clean (100) surface of MgO, recoil ejection of O from the surface, kick 25° from the outward normal at a random open azimuth to the O atom, which has 5 O-Mg bonds to the surface and is outermost, 1.41 nm² cell at 0 K by r2SCAN molecular dynamics (remark: not checked against measurements) → estimated outward kinetic energy of the ejected O atom after a recoil of 13.17 eV 0.68 eV, estimated outward kinetic energy of the ejected O atom after a recoil of 15.02 eV 2.41 eV